{"formula": "the gas-phase dissociation SiCl⁻ → Si⁻ + Cl", "xc": "ωB97M-V//ωB97X-D3(BJ)", "remark": "not checked against measurements", "dissociation energy at 0 K [eV]": 4.30}
{"formula": "Mo(NtBu)2(NMe2)2 adsorbed on amorphous SiO2 with 2.1 OSiMe3 and 2.1 OH per nm²", "case": "coverage 0.69 per nm², intact", "xc": "r2SCAN+rVV10", "remark": "one small patch, and a learned potential made the glass; the surface is metastable, as it has a lower form", "deformation energy of the surface [eV]": 0.16, "deformation energy of the adsorbate [eV]": 0.05, "interaction energy of the deformed adsorbate and surface [eV]": -1.18, "nonlocal dispersion term of the adsorption energy [eV]": -0.95}
{"formula": "Ca2Pd2Ge", "sg": "Fdd2", "case": "r2SCAN structure, axes c < a < b", "xc": "HSE06 + Boltzmann transport with a constant relaxation time", "remark": "the same calculation in r2SCAN missed its lab check on Hall coefficients for a constant mean free path; the mean Hall coefficient's sign depends on the scattering that is assumed; so anisotropic that a polycrystal's value can lie far from the mean", "ordinary weak-field Hall coefficient at 295 K (negative if electron-like) (field along a) [×10⁻¹⁰ m³/C]": 3.32, "ordinary weak-field Hall coefficient at 295 K (negative if electron-like) (field along b) [×10⁻¹⁰ m³/C]": -33.9, "ordinary weak-field Hall coefficient at 295 K (negative if electron-like) (field along c) [×10⁻¹⁰ m³/C]": 38.5, "ordinary weak-field Hall coefficient at 295 K (negative if electron-like) (averaged over directions) [×10⁻¹⁰ m³/C]": 2.63}
{"formula": "O2 molecule at an interstitial site in amorphous InGaZnO with an In:Ga:Zn ratio of 5:1:3", "case": "at a site beside a void where it rests at charge 0 as a triplet O2 molecule, with O bonded to Zn at 2.47 Å, In at 2.64 Å, and O bonded to Zn at 2.40 Å, Fermi level at the conduction band minimum, against O2 gas", "xc": "HSE06", "remark": "a learned potential made the glass; not checked against measurements, and a related check on crystals missed; without dispersion; one site in one model; includes a lasting rearrangement of the glass", "formation energy (charge -1) [eV]": 0.85}
{"formula": "ZrO2 (zirconia)", "sg": "Pca21", "case": "titanium interstitial defect", "xc": "DD-RSH-CAM", "remark": "a lower state may be missing; less sure for a partly filled d or f shell; a charge may not be stable; this method missed its lab check", "transition level above valence band (+2/+1) [eV]": 5.07, "transition level below conduction band (+2/+1) [eV]": 1.40, "transition level above valence band (+1/0) [eV]": 5.17, "transition level below conduction band (+1/0) [eV]": 1.30}
{"formula": "ordered Hf0.5Zr0.5O2", "sg": "Cmmm", "case": "arsenic atom occupying a hafnium lattice site, in the growth that favours it most, with chemical potentials relative to the elements of -0.76 eV for As and -8.21 eV for Hf", "xc": "r2SCAN with HSE06 band edges", "remark": "the host itself is unstable; the chemical potentials are unsure; not checked against measurements", "formation energy with Fermi level at valence band top (charge +1) [eV]": -1.49, "formation energy with Fermi level at valence band top (charge 0) [eV]": 1.71, "formation energy with Fermi level at valence band top (charge -1) [eV]": 3.82, "formation energy with Fermi level in mid gap [eV]": 1.16}
{"formula": "gaseous SnCl3(NHMe)⁻", "case": "doublet, anion of: trichloro(methylamido)tin", "xc": "ωB97X-D3(BJ)", "largest Cl-Sn-N angle [degrees]": 102}
{"formula": "Ge-H hydrolysis of Ge(GeH3)(OH)2-H by H2O (Ge cluster model, aqueous)", "case": "3 further explicit waters, in pure water, associative path", "xc": "PBE0-D3(BJ)/SMD//B3LYP-D4", "remark": "this method missed its lab check", "Gibbs energy of the reactant complex relative to the separated reactants (25 °C) [kJ/mol]": 8.2, "Gibbs energy of the intermediate relative to the separated reactants (adduct, 25 °C) [kJ/mol]": 96.2, "Gibbs energy of the second transition state relative to the separated reactants (Ge-H breaks and H transfer, 25 °C) [kJ/mol]": 134.3, "Gibbs energy of the product complex relative to the separated reactants (25 °C) [kJ/mol]": -0.4}
{"formula": "CH3NCCH2 adsorbed on Si-terminated MnP-type RhSi(011) (axes b < a < c)", "xc": "r2SCAN+rVV10//rev-vdW-DF2", "remark": "the same calculation in rev-vdW-DF2 missed its lab check", "adsorption energy (negative if bound) [eV]": -2.54, "formation energy (against CH4(g), NH3(g) and H2(g)) [eV]": 3.15}
{"formula": "free pair of neutral gallium and iodine atoms", "case": "lowest electronic state found, relative to the separate atoms", "xc": "scalar-relativistic CCSD(T)", "remark": "not checked against measurements", "interaction energy (2.2 Å apart) [eV]": -2.782}
{"formula": "gas-phase reaction ZnClI → ZnCl + I", "xc": "ωB97M-V//PBE0-D3(BJ)", "bond dissociation enthalpy at 298 K [kJ/mol]": 306.3, "Gibbs energy of reaction at 298 K and 1 bar [kJ/mol]": 268, "Gibbs energy of reaction at 500 K and 1 bar [kJ/mol]": 241, "Gibbs energy of reaction at 700 K and 1 bar [kJ/mol]": 215}
{"formula": "reaction Ir(acac)3* → Ir(CH3C(O)CHC(CH2)O)(acac)2* + H* on Si-terminated IrSi(011) (axes b < a < c)", "case": "acac: acetylacetonate", "xc": "rev-vdW-DF2", "remark": "this method puts whole depositions too far uphill", "reaction energy (each species adsorbed separately) [eV]": -1.39}
{"formula": "a-SiN:H with 20 at.% H (Si44N62H26 model)", "case": "reaction Si-N + HF → Si-F + H-N of one molecule with one Si-N bond, at one 1.76 Å bond picked as typical, with the attacked Si bonded to 4 N, and the leaving N to 3 Si at angles of 120° and 122° to the bond, at the transition state", "xc": "r2SCAN+rVV10", "remark": "the glass is a bond-switching model; the highest of 2 saddles; the attacked bond doesn't fully break; a higher saddle may lie on the way", "distance from the attacked Si to the leaving N [Å]": 1.88, "distance from the attacked Si to the molecule's F [Å]": 2.31, "distance from the molecule's F to the transferred H [Å]": 1.66, "distance from the leaving N to the transferred H [Å]": 1.06}
{"formula": "In-Zn-O in the amorphous phase (In:Zn at. ratio 1:2)", "case": "O atom (bonded to 1 In and 3 Zn at 1.88 to 2.08 Å), defect-free, quenched sample 2", "xc": "LAK on r2SCAN geometries", "remark": "such values missed their lab check; a learned potential made the glass", "quadrupole coupling C_Q of ¹⁷O [MHz]": -3.21}
{"formula": "otherwise H-covered Si(001)-2×1", "case": "reaction AsH2C(CH3)3(g) → AsHC(CH3)3* + H* (dissociative adsorption) at neighbouring atoms of two dimers in one row (bare Si and bare Si), 2.36 nm² cell", "xc": "ωB97M-V//r2SCAN+rVV10", "remark": "not checked against measurements", "adsorption energy before reaction (negative if bound) [eV]": -1.53, "reaction energy (from the separated reactants to the product) [eV]": -3.21}
{"formula": "amorphous InGaZnO4 (cooled at 270 K/ps)", "case": "In atom (bonded to 6 O at 2.02 to 2.30 Å), defect-free, quenched sample 3", "xc": "r2SCAN with semicore states", "remark": "such values missed their lab check, which had only other elements; a learned potential made the glass; the sign means little, as η is near 1", "quadrupole coupling C_Q of ¹¹⁵In [MHz]": 313}